Relaxed structures from a DFT study of one HF molecule in amorphous As2Se3

They can include metastable forms, forms that only their symmetry keeps from distorting, and reference structures, such as a clean host or a free molecule. Many lattices were held, and may come from another functional. Learned potentials proposed many of the starting structures, and made any amorphous part.

A cell of the film with one added HF (42 As, 1 F, 1 H and 63 Se atoms), relaxed in r2SCAN+rVV10:
107
Lattice="14.9012 -0.2211 -0.0206 -0.2177 14.3998 -0.0265 -0.032 -0.0269 14.0221" pbc="T T T"
As 10.99 9.76 0.134
Se 1.715 12.033 0.187
As 12.323 3.605 0.463
As 5.629 6.117 0.452
As 4.605 1.234 0.678
As 2.046 4.191 0.887
As 1.069 0.574 1
As 9.363 5.347 1.2
Se 1.254 6.452 1.433
Se 13.552 11.919 1.747
Se 6.335 10.7 1.843
Se 0.508 2.787 2.056
Se 4.073 3.762 2.256
Se 9.504 7.522 2.268
Se 8.355 2.493 2.39
As 3.975 10.489 2.389
As 8.704 12.619 2.437
Se 3.421 0.041 2.725
Se 10.839 13.838 2.706
As 7.17 7.501 2.841
As 14.726 10.049 2.79
As 6.666 0.935 3.03
Se 12.628 8.925 3.082
Se 4.055 8.302 3.42
As 10.555 2.705 3.466
As 13.215 6.596 3.513
Se 0.718 6.91 3.68
Se 9.333 10.668 3.761
As 3.354 2.093 3.932
As 7.105 9.765 3.923
Se 14.738 0.156 4.231
Se 7.42 13.539 4.239
Se 13.545 3.517 4.503
Se 3.855 11.516 4.579
Se 10.825 0.645 4.736
Se 5.575 1.927 4.94
As 7.336 5.978 4.857
Se 0.182 11.356 4.945
As 13.197 12.656 4.948
Se 10.039 4.308 5.171
Se 5.087 6.228 5.629
As 4.231 9.367 5.633
As 13.814 1.574 5.898
Se 12.809 6.726 5.886
Se 8.707 7.591 6.127
As 12.23 4.446 6.277
Se 1.952 9.106 6.427
Se 11.964 9.871 6.561
Se 1.151 2.337 6.826
Se 2.025 5.5 7.045
Se 2.407 13.484 7.015
As 8.507 0.917 7.1
As 4.929 4.221 7.05
Se 13.208 13.236 7.311
Se 7.305 3.881 7.441
Se 9.143 13.062 7.479
Se 5.679 11.726 7.594
As 13.672 10.896 7.931
Se 10.316 2.206 8.021
As 7.357 8.087 8.046
As 0.47 4.119 8.293
As 2.186 7.597 8.298
As 11.059 9.002 8.626
As 1.298 0.174 8.718
Se 8.781 9.911 8.713
F 10.96 5.575 8.771
As 3.917 12.787 8.768
Se 14.76 7.575 8.858
Se 6.968 0.706 8.984
H 10.099 5.905 9.038
As 7.383 12.775 9.061
Se 4.725 5.168 9.255
Se 3.076 1.632 9.603
As 2.578 10.867 9.588
As 6.994 4.541 9.761
Se 13.229 1.444 9.934
Se 8.178 6.68 9.854
Se 12.226 10.699 9.882
As 10.854 0.988 10.035
Se 1.548 3.259 10.314
Se 0.876 12.427 10.259
As 12.854 3.712 10.755
As 0.311 8.73 11.087
As 10.476 3.065 11.417
Se 4.039 10.836 11.554
As 3.991 7.505 11.73
As 9.298 12.059 11.733
Se 13.165 7.516 11.821
As 6.388 -0.062 11.985
Se 1.649 6.942 12.034
Se 9.915 8.786 12.213
Se 4.554 5.242 12.4
As 2.976 12.888 12.397
Se 8.057 10.159 12.63
Se 6.189 2.128 12.749
Se 14.029 3.646 12.838
Se 8.34 13.936 12.92
Se 14.165 -0.026 13.293
Se 2.55 1.421 13.352
Se 7.726 5.637 13.449
As 14.253 12.003 13.413
Se 11.091 12.096 13.385
Se 10.884 1.926 13.472
Se 11.156 5.563 13.683
Se 4.94 8.36 13.793
Se 13.109 8.575 13.928
Se 4.947 13.208 13.907

A cell of the film with one added HF (42 As, 1 F, 1 H and 63 Se atoms), relaxed in r2SCAN+rVV10:
107
Lattice="14.9012 -0.2211 -0.0206 -0.2177 14.3998 -0.0265 -0.032 -0.0269 14.0221" pbc="T T T"
As 10.97 9.746 0.17
Se 1.707 12.075 0.214
As 12.268 3.672 0.425
As 5.535 6.112 0.434
As 4.591 1.278 0.678
As 2 4.226 0.914
As 1.047 0.61 1.003
As 9.258 5.356 1.073
Se 1.204 6.489 1.466
Se 13.53 11.939 1.745
Se 6.28 10.711 1.844
Se 0.439 2.819 2.05
Se 9.471 7.509 2.179
Se 4.018 3.807 2.297
Se 8.366 2.497 2.423
As 3.933 10.499 2.434
As 8.664 12.626 2.451
Se 3.41 0.067 2.706
Se 10.821 13.804 2.744
As 7.139 7.498 2.776
As 14.712 10.068 2.776
As 6.652 0.957 3.049
Se 12.608 8.951 3.075
Se 4.026 8.301 3.446
As 10.583 2.656 3.474
As 13.195 6.627 3.54
Se 0.693 6.954 3.719
Se 9.296 10.662 3.744
As 3.321 2.106 3.94
As 7.079 9.734 3.906
Se 14.757 0.184 4.26
Se 7.384 13.548 4.255
Se 13.575 3.532 4.575
Se 3.888 11.506 4.633
Se 10.828 0.612 4.777
As 7.358 5.973 4.776
Se 0.223 11.373 4.92
Se 5.534 1.932 4.955
As 13.232 12.672 4.972
Se 10.07 4.33 5.11
Se 5.103 6.18 5.549
As 4.263 9.342 5.663
Se 12.807 6.754 5.917
As 13.854 1.581 5.956
Se 8.729 7.626 5.979
As 12.204 4.477 6.292
Se 1.985 9.136 6.493
Se 12.068 9.891 6.526
Se 1.196 2.351 6.866
Se 2.425 13.475 7.045
As 8.512 0.863 7.094
As 4.963 4.249 7.083
Se 2.057 5.535 7.079
Se 7.334 3.787 7.329
Se 13.264 13.247 7.337
Se 9.154 13.003 7.476
Se 5.682 11.665 7.624
As 13.748 10.907 7.939
Se 10.329 2.152 8.028
As 7.542 7.894 8.068
As 0.535 4.136 8.338
As 2.187 7.614 8.357
As 11.158 8.968 8.573
Se 8.883 9.813 8.679
As 1.348 0.193 8.752
As 3.935 12.758 8.792
Se 14.746 7.588 8.873
Se 6.972 0.65 8.975
As 7.397 12.722 9.062
Se 4.974 5.324 9.234
Se 3.146 1.638 9.626
Se 8.668 6.418 9.604
As 2.587 10.858 9.646
As 7.215 4.491 9.655
Se 13.253 1.467 9.925
Se 12.279 10.677 9.864
As 10.903 0.908 10.02
Se 1.641 3.283 10.344
Se 0.894 12.438 10.291
F 6.224 8.857 10.428
As 12.762 3.713 10.74
As 0.227 8.726 11.123
H 6.811 9.283 11.057
As 10.424 2.951 11.429
Se 4.043 10.884 11.616
As 9.282 12.044 11.735
As 3.827 7.478 11.755
Se 13.06 7.523 11.821
As 6.366 -0.044 11.98
Se 1.495 6.917 12.11
Se 9.915 8.764 12.241
Se 4.431 5.227 12.414
As 2.967 12.925 12.414
Se 6.185 2.149 12.724
Se 8.048 10.131 12.694
Se 13.974 3.689 12.801
Se 8.337 13.941 12.89
Se 14.155 -0.02 13.28
Se 7.611 5.714 13.35
Se 2.531 1.476 13.367
As 14.26 12.017 13.42
Se 11.062 12.083 13.39
Se 10.89 1.893 13.511
Se 11.032 5.536 13.525
Se 4.814 8.346 13.807
Se 4.938 13.261 13.932
Se 13.056 8.521 13.964

A cell of the film with one added HF (42 As, 1 F, 1 H and 63 Se atoms), relaxed in r2SCAN+rVV10:
107
Lattice="14.9012 -0.2211 -0.0206 -0.2177 14.3998 -0.0265 -0.032 -0.0269 14.0221" pbc="T T T"
As 10.943 9.746 0.142
Se 1.716 12.069 0.203
As 12.299 3.673 0.432
As 5.564 6.116 0.47
As 4.596 1.263 0.673
As 2.01 4.217 0.906
As 1.054 0.598 0.995
As 9.312 5.339 1.124
Se 1.215 6.482 1.444
Se 13.556 11.957 1.749
Se 6.313 10.687 1.853
Se 0.453 2.809 2.047
Se 9.484 7.509 2.206
Se 4.026 3.8 2.292
Se 8.37 2.464 2.391
As 3.953 10.467 2.393
As 8.671 12.605 2.458
Se 3.413 0.06 2.714
Se 10.822 13.794 2.734
As 7.154 7.484 2.8
As 14.712 10.076 2.785
As 6.652 0.941 3.04
Se 12.601 8.968 3.068
Se 4.027 8.279 3.425
As 10.578 2.652 3.455
As 13.182 6.637 3.5
Se 0.68 6.948 3.692
Se 9.303 10.653 3.776
As 3.331 2.101 3.939
As 7.085 9.725 3.924
Se 14.747 0.176 4.259
Se 7.391 13.541 4.257
Se 13.564 3.534 4.542
Se 3.834 11.492 4.585
Se 10.829 0.612 4.76
As 7.352 5.941 4.79
Se 5.554 1.942 4.943
Se 0.195 11.371 4.941
As 13.211 12.675 4.987
Se 10.048 4.299 5.112
Se 5.113 6.198 5.589
As 4.239 9.341 5.633
As 13.832 1.588 5.934
Se 12.786 6.757 5.877
Se 8.762 7.552 6.01
As 12.201 4.48 6.264
Se 1.976 9.131 6.486
Se 12.049 9.89 6.548
Se 1.172 2.369 6.848
Se 2.404 13.513 7.024
As 8.528 0.895 7.101
As 4.954 4.239 7.084
Se 2.048 5.54 7.066
Se 13.255 13.254 7.349
Se 7.328 3.803 7.374
Se 5.681 11.805 7.528
Se 9.169 13.028 7.476
Se 10.348 2.17 8.037
As 13.725 10.911 7.96
As 7.527 7.866 8.056
As 0.511 4.158 8.319
As 2.184 7.615 8.356
As 11.128 8.976 8.596
H 5.257 9.982 8.569
As 1.331 0.239 8.735
Se 8.836 9.805 8.669
As 3.891 12.799 8.776
Se 14.741 7.588 8.871
Se 7.011 0.673 9.003
F 4.884 9.203 9.008
As 7.422 12.748 9.062
Se 4.907 5.282 9.248
Se 3.133 1.679 9.604
As 2.555 10.874 9.628
As 7.151 4.488 9.705
Se 8.555 6.455 9.71
Se 13.254 1.47 9.931
Se 12.249 10.685 9.881
As 10.904 0.917 10.029
Se 1.613 3.307 10.329
Se 0.899 12.488 10.294
As 12.771 3.716 10.749
As 0.263 8.736 11.109
As 10.434 2.957 11.448
Se 4.044 10.882 11.576
As 3.922 7.483 11.749
As 9.304 12.058 11.729
Se 13.111 7.525 11.831
As 6.388 -0.065 11.996
Se 1.575 6.943 12.074
Se 9.884 8.783 12.208
Se 4.473 5.226 12.436
As 2.976 12.918 12.406
Se 8.032 10.169 12.604
Se 6.182 2.132 12.726
Se 13.997 3.684 12.8
Se 8.355 13.946 12.909
Se 14.158 -0.023 13.282
Se 2.539 1.463 13.359
Se 7.636 5.636 13.414
As 14.259 12.011 13.418
Se 11.085 12.081 13.39
Se 10.913 1.894 13.525
Se 11.058 5.54 13.548
Se 4.888 8.355 13.803
Se 4.947 13.241 13.935
Se 13.055 8.545 13.962

A cell of the film with one added HF (42 As, 1 F, 1 H and 63 Se atoms), relaxed in r2SCAN+rVV10:
107
Lattice="14.9012 -0.2211 -0.0206 -0.2177 14.3998 -0.0265 -0.032 -0.0269 14.0221" pbc="T T T"
As 10.906 9.816 0.21
Se 1.723 12.042 0.178
As 12.286 3.822 0.362
As 5.41 6.135 0.509
As 4.591 1.248 0.635
As 1.939 4.177 0.89
As 1.039 0.555 0.974
As 9.263 5.39 1.049
Se 1.155 6.446 1.45
Se 13.577 11.953 1.749
Se 6.259 10.71 1.843
Se 0.381 2.756 2.007
Se 9.435 7.546 2.136
Se 3.955 3.765 2.275
Se 8.348 2.554 2.449
As 8.652 12.638 2.426
As 3.918 10.52 2.473
Se 3.429 0.011 2.661
Se 10.812 13.814 2.717
As 7.119 7.509 2.804
As 14.721 10.064 2.786
As 6.645 0.983 3.035
Se 12.604 8.974 3.098
As 10.588 2.677 3.464
As 13.172 6.645 3.548
Se 3.997 8.305 3.455
Se 0.673 6.937 3.705
Se 9.274 10.685 3.74
As 3.28 2.04 3.901
As 7.057 9.759 3.917
Se 7.374 13.566 4.232
Se 14.763 0.182 4.252
Se 13.601 3.539 4.558
Se 3.928 11.496 4.684
Se 10.831 0.623 4.753
As 7.369 6.005 4.821
Se 5.483 1.912 4.94
Se 0.24 11.38 4.923
As 13.244 12.675 4.977
Se 10.105 4.35 5.112
Se 5.079 6.116 5.521
As 4.259 9.309 5.681
As 13.881 1.596 5.947
Se 12.807 6.765 5.93
Se 8.617 7.747 6.023
As 12.239 4.477 6.29
Se 1.977 9.129 6.507
Se 12.032 9.909 6.574
Se 1.226 2.364 6.855
Se 2.474 13.46 7.041
As 8.536 0.786 7.068
As 4.975 4.231 7.117
Se 2.075 5.549 7.113
Se 7.34 3.682 7.22
Se 13.282 13.262 7.336
Se 9.184 12.934 7.469
Se 5.701 11.521 7.713
As 13.753 10.924 7.944
Se 10.305 2.125 8.045
As 7.65 7.777 8.243
As 0.565 4.126 8.354
As 2.175 7.628 8.387
As 1.394 0.191 8.737
As 11.21 8.982 8.654
Se 8.911 9.743 8.849
As 3.962 12.705 8.804
Se 6.949 0.568 8.912
Se 14.731 7.602 8.891
As 7.439 12.663 9.071
Se 5.176 5.329 9.252
Se 8.984 6.173 9.445
Se 3.193 1.631 9.609
As 7.381 4.349 9.555
As 2.566 10.839 9.641
Se 13.275 1.487 9.914
Se 12.324 10.726 9.9
As 10.937 0.882 10.021
Se 1.692 3.269 10.349
Se 0.909 12.457 10.288
As 12.722 3.735 10.679
As 0.191 8.768 11.134
F 6.691 7.768 11.166
As 10.423 2.916 11.432
Se 4.055 10.826 11.588
H 7.176 7.267 11.814
As 3.801 7.501 11.789
Se 13.012 7.579 11.822
As 9.354 12.181 11.765
As 6.385 -0.053 11.932
Se 1.467 6.96 12.12
Se 9.78 8.909 12.283
As 2.999 12.891 12.393
Se 4.322 5.24 12.497
Se 6.074 2.146 12.609
Se 13.969 3.801 12.719
Se 8.003 10.392 12.677
Se 8.373 14.109 12.852
Se 14.162 -0.056 13.25
Se 2.525 1.424 13.339
Se 7.475 5.582 13.41
Se 10.94 5.591 13.403
As 14.254 11.979 13.408
Se 10.955 1.956 13.549
Se 11.101 12.151 13.466
Se 4.756 8.369 13.858
Se 4.98 13.24 13.901
Se 12.98 8.553 13.976

A cell of the film with one added HF (42 As, 1 F, 1 H and 63 Se atoms), relaxed in r2SCAN+rVV10:
107
Lattice="14.9012 -0.2211 -0.0206 -0.2177 14.3998 -0.0265 -0.032 -0.0269 14.0221" pbc="T T T"
As 11.005 9.721 0.138
Se 1.757 12.021 0.174
As 12.312 3.652 0.444
As 5.571 6.09 0.484
As 4.577 1.189 0.806
As 1.054 0.563 0.948
As 2.043 4.162 0.873
As 9.347 5.36 1.147
Se 1.266 6.435 1.408
Se 13.575 11.936 1.714
Se 6.335 10.747 1.857
Se 0.458 2.776 1.998
Se 9.529 7.525 2.227
Se 4.042 3.714 2.289
As 3.988 10.536 2.446
As 8.657 12.666 2.489
Se 8.293 2.652 2.571
Se 3.394 0.013 2.749
Se 10.81 13.874 2.749
As 7.189 7.514 2.797
As -0.145 10.28 2.763
As 6.643 1.021 3.148
Se 12.65 8.953 3.066
Se 4.063 8.308 3.401
As 10.563 2.749 3.517
As 13.228 6.62 3.503
Se 0.732 6.921 3.649
Se 9.318 10.709 3.778
As 7.112 9.753 3.927
As 3.28 2.076 3.969
Se 14.706 0.171 4.188
Se 7.392 13.594 4.308
Se 13.607 3.526 4.551
Se 3.949 11.477 4.67
Se 10.826 0.684 4.781
As 7.381 6.012 4.828
Se 0.264 11.373 4.881
As 13.229 12.621 4.889
Se 5.452 1.895 5.067
Se 10.118 4.379 5.213
Se 5.049 6.066 5.381
As 4.272 9.272 5.646
As 13.828 1.546 5.916
Se 12.893 6.762 5.887
Se 8.612 7.779 6.034
As 12.304 4.49 6.303
Se 1.981 9.073 6.427
Se 12.063 9.869 6.505
Se 1.167 2.26 6.865
Se 2.01 5.485 7.032
Se 2.364 13.373 7.025
As 8.528 0.953 7.106
As 4.971 4.36 7.169
Se 13.193 13.218 7.241
Se 7.349 3.929 7.418
Se 9.181 13.092 7.449
Se 5.725 11.699 7.614
As 13.772 10.901 7.867
Se 10.352 2.217 8.06
As 7.514 8.12 8.166
As 0.538 4.056 8.332
As 2.174 7.564 8.3
As 11.169 9.019 8.586
As 1.243 0.044 8.741
Se 8.948 9.99 8.693
As 3.942 12.759 8.756
Se 14.752 7.6 8.862
Se 7.001 0.703 8.983
Se 5.049 5.808 9.096
As 7.442 12.786 9.052
Se 3.043 1.427 9.61
As 2.659 10.817 9.612
As 7.159 4.771 9.703
Se 8.671 6.646 9.654
Se 12.372 10.691 9.843
Se 13.243 1.433 9.942
As 10.88 0.924 10.03
Se 1.663 3.184 10.321
Se 0.908 12.328 10.285
F 5.278 2.869 10.356
As 12.773 3.686 10.75
As 0.309 8.721 11.104
H 5.62 2.674 11.253
As 10.433 2.959 11.462
Se 4.115 10.835 11.576
As 9.328 11.974 11.708
As 3.967 7.504 11.78
Se 13.167 7.506 11.835
Se 1.629 6.91 12.028
As 6.494 -0.033 12.098
Se 9.965 8.711 12.218
Se 4.531 5.244 12.422
As 3.026 12.884 12.391
Se 8.097 10.076 12.619
Se 14.001 3.653 12.798
Se 6.496 2.12 13.029
Se 8.42 13.817 12.983
Se 14.202 -0.062 13.219
Se 11.15 12.032 13.33
Se 2.594 1.419 13.36
Se 7.665 5.654 13.441
As 14.294 11.965 13.39
Se 10.901 1.893 13.544
Se 11.097 5.541 13.574
Se 4.896 8.337 13.865
Se 4.978 13.203 13.934
Se 13.12 8.52 13.97

A cell of the film with one added HF (42 As, 1 F, 1 H and 63 Se atoms), relaxed in r2SCAN+rVV10:
107
Lattice="14.9012 -0.2211 -0.0206 -0.2177 14.3998 -0.0265 -0.032 -0.0269 14.0221" pbc="T T T"
Se 11.493 5.639 0.071
As 10.971 9.78 0.089
Se 1.549 12.001 0.204
As 5.784 6.024 0.393
As 12.371 3.433 0.574
As 4.503 1.134 0.694
As 2.071 4.181 0.915
As 0.959 0.568 1.068
As 9.443 5.347 1.287
Se 1.288 6.453 1.42
Se 6.342 10.78 1.802
Se 13.392 11.885 1.766
Se 0.552 2.806 2.155
Se 4.101 3.722 2.265
Se 9.517 7.547 2.28
As 3.984 10.56 2.35
Se 8.265 2.581 2.468
As 8.703 12.663 2.473
Se 3.385 0.013 2.712
As 7.163 7.535 2.774
As 14.666 10.052 2.772
Se 10.811 13.934 2.757
As 6.641 0.929 3.075
Se 12.602 8.876 3.079
Se 4.06 8.35 3.335
As 10.497 2.781 3.476
As 13.263 6.584 3.544
Se 0.769 6.963 3.659
Se 9.333 10.683 3.752
As 3.319 2.091 3.923
As 7.095 9.79 3.872
Se 14.663 0.152 4.228
Se 7.416 13.553 4.289
Se 13.526 3.522 4.54
Se 3.868 11.534 4.559
Se 10.78 0.743 4.785
As 7.309 6.025 4.798
Se 0.137 11.351 4.929
As 13.136 12.636 4.938
Se 5.503 1.856 4.985
Se 10.058 4.476 5.122
Se 5.012 6.191 5.45
As 4.242 9.361 5.572
As 13.785 1.566 5.923
Se 12.916 6.742 5.926
Se 8.585 7.704 6.069
As 12.213 4.497 6.288
Se 1.959 9.112 6.365
Se 11.895 9.862 6.545
Se 1.147 2.311 6.797
As 4.87 4.257 6.975
Se 1.982 5.505 6.951
Se 2.37 13.434 6.995
As 8.483 0.951 7.092
Se 7.244 3.909 7.341
Se 13.14 13.224 7.296
Se 9.172 13.128 7.52
Se 5.628 11.596 7.657
As 13.6 10.881 7.923
Se 10.245 2.352 7.992
As 7.296 8.085 8.08
As 2.194 7.585 8.22
As 0.482 4.11 8.256
As 10.979 8.981 8.601
As 1.25 0.16 8.67
Se 8.728 9.922 8.713
Se 6.819 0.678 8.847
As 3.873 12.741 8.762
Se -0.118 7.789 8.865
As 7.348 12.799 9.023
Se 4.707 5.33 9.12
Se 3.05 1.564 9.576
As 2.489 10.839 9.558
As 6.945 4.614 9.659
Se 8.238 6.653 9.758
Se 13.304 1.596 9.883
Se 12.157 10.664 9.871
As 10.89 1.333 10.073
Se 0.78 12.397 10.22
Se 1.604 3.269 10.27
As 13.219 3.815 10.883
As 0.393 8.67 11.081
F 8.393 2.362 11.275
As 10.76 3.481 11.35
Se 3.852 10.762 11.585
As 4.078 7.439 11.715
H 7.57 2.335 11.79
Se 13.225 7.492 11.813
As 9.207 12.134 11.78
As 6.017 14.068 11.923
Se 1.726 6.861 12
Se 9.925 8.817 12.157
Se 5.636 1.906 12.332
Se 4.686 5.184 12.338
As 2.789 12.824 12.391
Se 8.047 10.146 12.612
Se 14.178 3.562 13.042
Se 8.137 13.885 13.057
Se 10.822 2.11 13.316
Se 14.062 0.04 13.356
Se 2.445 1.36 13.409
Se 7.915 5.606 13.42
As 14.095 12.05 13.433
Se 10.998 12.155 13.422
Se 5.029 8.261 13.798
Se 13.13 8.671 13.852
Se 4.787 13.107 13.897

A cell of the film with one added HF (42 As, 1 F, 1 H and 63 Se atoms), relaxed in r2SCAN+rVV10:
107
Lattice="14.4986 0.0658 0.3982 0.066 14.5726 -0.5141 0.3982 -0.5143 14.3585" pbc="T T T"
Se 4.429 5.548 0.23
As 11.864 3.497 0.408
Se 8.587 13.609 0.542
As 1.02 13.878 0.517
Se 7.711 3.291 0.559
Se 12.497 7.058 0.885
As 0.075 5.859 0.974
Se 3.291 14.078 1.287
As 8.891 8.588 1.378
Se 0.375 11.662 1.361
Se 10.967 1.584 1.561
Se 2.694 3.306 1.578
Se 13.818 3.633 1.814
Se 10.19 10.525 1.804
Se 3.984 10.297 1.869
As 4.931 4.137 2.081
As 7.08 12.873 2.262
As 8.942 2.449 2.514
As 3.534 8.031 2.689
As 9.761 4.812 2.797
Se 1.181 8.543 2.821
Se 6.91 8.513 2.9
Se 5.969 0.428 3.212
Se 11.616 13.229 3.17
Se 0.178 6.47 3.313
As 5.475 10.477 3.735
Se 10.281 7.887 3.818
As 13.892 12.601 3.79
As 2.233 -0.062 3.938
As 2.186 3.699 3.938
Se 7.652 5.225 3.885
Se 4.082 5.175 4.183
Se 8.29 13.089 4.35
Se 11.268 4.564 4.652
As 8.189 7.483 4.747
Se 3.626 12.981 4.707
Se 13.153 10.544 4.795
Se 3.381 1.8 4.939
Se 4.322 8.738 4.928
As 10.964 11.629 4.891
Se 13.63 1.69 5.043
As 11.219 2.202 5.095
As 1.716 11.735 5.514
As 6.562 0.131 5.619
Se 7.705 2.238 5.777
Se 7.636 10.421 6.478
Se 11.18 13.323 6.647
Se 2.427 6.728 6.921
As 1.984 4.384 6.981
Se 0.735 13.412 7.009
As 6.011 11.988 7.217
Se 2.921 10.734 7.349
As 13.721 2.158 7.402
Se 10.983 6.74 7.39
Se 11.33 2.397 7.531
Se 14.086 4.561 7.462
Se 14.098 8.746 7.701
Se 8.056 4.873 7.8
Se 10.755 10.012 7.932
Se 7.575 13.74 7.965
As 8.082 2.48 8.164
Se 3.801 -0.063 8.323
As 12.145 11.937 8.349
As 7.795 8.935 8.431
As 0.859 7.189 8.695
As 2.38 12.768 8.666
Se 5.399 8.686 8.819
As 12.075 8.259 8.929
As 10.041 5.308 9.085
Se 5.893 2.503 9.153
Se 2.649 4.067 9.312
As 5.541 10.964 9.532
As 5.718 0.186 9.807
Se 2.192 8.659 10.071
Se 7.838 10.632 10.141
As 0.722 3.073 10.267
Se 11.059 12.941 10.294
H 10.896 0.505 10.436
F 10.8 1.465 10.488
Se 9.158 7.037 10.602
Se 14.178 10.987 10.624
Se 1.564 0.859 10.903
Se 4.805 5.816 11.022
As 13.281 13.136 11.345
Se 8.616 3.839 11.643
As 2.762 6.92 11.687
As 4.092 13.603 11.674
Se 12.062 5.147 11.796
Se 8.251 0.308 12.182
As 6.025 7.561 12.191
Se 1.297 3.876 12.47
As 9.806 5.739 12.534
Se 11.954 8.792 12.599
Se 1.99 12.714 12.623
Se 5.941 12.482 12.769
As 13.364 6.848 12.897
As 13.939 10.197 12.905
Se 4.597 1.194 13.041
Se 13.057 1.516 12.986
Se 3.944 8.523 13.047
As 0.904 1.558 13.149
As 9.532 2.146 13.08
Se 12.938 12.299 13.587
As 6.637 0.117 13.999
As 9.828 10.95 14.032
Se 6.82 6.256 14.091
Se 7.97 9.433 14.05

A cell of the film with one added HF (42 As, 1 F, 1 H and 63 Se atoms), relaxed in r2SCAN+rVV10:
107
Lattice="14.4986 0.0658 0.3982 0.066 14.5726 -0.5141 0.3982 -0.5143 14.3585" pbc="T T T"
Se 4.477 5.56 0.231
As 11.896 3.494 0.408
Se 7.739 3.292 0.544
Se 8.603 13.616 0.53
As 1.03 13.878 0.51
Se 12.511 7.041 0.901
As 0.092 5.85 0.996
Se 3.3 14.085 1.28
As 8.893 8.597 1.355
Se 0.39 11.662 1.36
Se 10.985 1.577 1.543
Se 2.734 3.324 1.571
Se 13.84 3.62 1.827
Se 10.188 10.533 1.797
Se 3.985 10.296 1.863
As 4.974 4.147 2.083
As 7.104 12.872 2.254
As 8.965 2.447 2.501
As 3.539 8.03 2.687
As 9.786 4.811 2.782
Se 1.185 8.539 2.82
Se 6.913 8.511 2.878
Se 5.983 0.424 3.196
Se 11.627 13.227 3.165
Se 0.195 6.465 3.333
As 5.487 10.475 3.72
Se 10.29 7.895 3.799
As 13.904 12.601 3.787
As 2.251 -0.058 3.935
As 2.22 3.701 3.931
Se 7.672 5.227 3.862
Se 4.115 5.173 4.19
Se 8.308 13.102 4.343
Se 11.277 4.574 4.649
As 8.199 7.487 4.725
Se 3.645 12.982 4.698
Se 13.166 10.543 4.793
Se 3.412 1.8 4.926
Se 4.34 8.738 4.921
As 10.978 11.628 4.888
Se 13.639 1.693 5.047
As 11.227 2.21 5.087
As 1.734 11.735 5.499
As 6.575 0.142 5.604
Se 7.72 2.249 5.763
Se 7.646 10.42 6.463
Se 11.193 13.319 6.647
Se 2.432 6.712 6.904
As 1.984 4.369 6.982
Se 0.749 13.413 6.994
As 6.022 11.988 7.205
Se 2.93 10.731 7.339
As 13.714 2.143 7.409
Se 11.007 6.745 7.381
Se 11.322 2.402 7.521
Se 14.087 4.547 7.482
Se 14.117 8.747 7.701
Se 8.077 4.881 7.795
Se 10.773 10.013 7.944
Se 7.585 13.74 7.955
As 8.09 2.486 8.152
Se 3.809 -0.062 8.31
As 12.171 11.935 8.344
As 7.808 8.935 8.415
As 0.878 7.182 8.689
As 2.391 12.766 8.653
Se 5.413 8.684 8.81
As 12.096 8.255 8.93
Se 5.894 2.508 9.127
As 10.069 5.305 9.072
Se 2.671 4.074 9.31
As 5.554 10.963 9.52
As 5.727 0.191 9.791
Se 2.22 8.646 10.06
Se 7.852 10.631 10.125
As 0.754 3.085 10.29
Se 11.094 12.957 10.285
H 10.964 0.52 10.425
F 10.874 1.481 10.472
Se 9.197 7.039 10.592
Se 14.192 10.977 10.62
Se 1.595 0.863 10.903
Se 4.845 5.801 11.007
As 13.314 13.133 11.344
Se 8.649 3.84 11.628
As 2.805 6.911 11.676
As 4.12 13.604 11.668
Se 12.097 5.147 11.796
Se 8.279 0.311 12.163
As 6.072 7.551 12.164
Se 1.353 3.874 12.49
As 9.838 5.739 12.524
Se 11.986 8.783 12.613
Se 2.014 12.717 12.618
Se 5.965 12.484 12.767
As 13.393 6.841 12.918
As 13.965 10.195 12.907
Se 4.621 1.197 13.028
Se 13.1 1.523 12.983
Se 3.996 8.518 13.024
As 9.562 2.147 13.065
As 0.945 1.554 13.154
Se 12.958 12.295 13.585
As 6.665 0.122 13.982
Se 7.982 9.445 14.027
As 9.843 10.96 14.019
Se 6.871 6.255 14.072
